Task: estimate the HSE06 ΔSCF on r2SCAN geometries result for a Ga atom (with a share of the trapped electrons; neighbours O at 1.84, 1.91 and 1.91 Å; nearest metal In at 2.67 Å; 1.42 Å from the defect) at an O vacancy (charge 0; the missing O was bonded to 1 In, 1 Ga and 1 Zn; nearest metals In at 1.4 Å, Ga at 1.4 Å, Zn at 2.6 Å, Zn at 3.4 Å and Zn at 3.5 Å) in reduced-density amorphous InGaZnO4 (ρ = 5.24 g cm⁻³) (remark: not checked against measurements; a learned potential made the glass).
Answer: Ga 2p XPS binding energy shift vs. the mean over Ga atoms in the defect-free film 0.04 eV

Q: What does HSE06 ΔSCF on r2SCAN geometries give for a Ga atom (neighbours O at 1.88, 1.88, 1.89, 1.94 and 2.20 Å; nearest metal Ga at 3.05 Å; 3.13 Å from the defect) at interstitial H (charge +1; as a hydroxyl; nearest metals Ga at 2.3 Å, Ga at 2.4 Å, Ga at 2.5 Å, Ga at 2.7 Å and Ga at 3.1 Å) in amorphous Ga2O3 (remark: not checked against measurements; a learned potential made the glass; without the cell's charged background, about 0.2 eV higher per unit of positive charge)?
A: The Ga 2p XPS binding energy shift vs. the mean over Ga atoms in the defect-free film is 0.08 eV.

Q: What does r2SCAN ΔSCF give for a random atom in amorphous ternary oxide containing indium and gallium in a mole ratio of 3 to 1 (pristine) (remark: not checked against measurements; a learned potential made the glass)?
A: The ΔE_B(Ga 2p) relative to the Ga average in the defect-free film (mean of 8 sites) is -0.08 eV, the XPS binding-energy shift of Ga 2p from the gallium average in the defect-free film (lowest value among 8 sites) is -0.36 eV, the Ga 2p core-level binding energy shift relative to the Ga average in the defect-free film (maximum over 8 sites) is 0.30 eV, the 1σ spread of the Ga 2p core-level binding-energy shift over 8 sites is 0.23 eV, the Ga 2p BE shift vs. the defect-free film's Ga mean (average of the 5 sites with 4 O as bonded neighbors) is -0.03 eV and the Ga 2p BE shift vs. the defect-free film's Ga mean (average of the 3 sites with 5 O as bonded neighbors) is -0.16 eV.

Task: estimate the r2SCAN ΔSCF result for a Ga atom (with a share of the trapped electrons; neighbours O at 1.86, 1.93 and 1.99 Å; nearest metal Zn at 2.39 Å; 4.5 Å from the defect) at an O vacancy holding one H (charge -1; as H on metal; the missing O was bonded to 1 Ga and 2 Zn; nearest metals Zn at 1.6 Å, Zn at 1.9 Å, Ga at 2.0 Å, Zn at 2.9 Å and Ga at 3.3 Å) in amorphous oxide with a metal composition of In:Ga:Zn = 1:1:2 (remark: not checked against measurements; a learned potential made the glass; it may ionize in a larger cell; metals trap two of the electrons, and in HSE06 such forms are almost never as stable as charge +1; without the cell's charged background, about 0.2 eV higher per unit of positive charge).
Answer: Ga 2p XPS binding energy shift vs. the mean over Ga atoms in the defect-free film -0.73 eV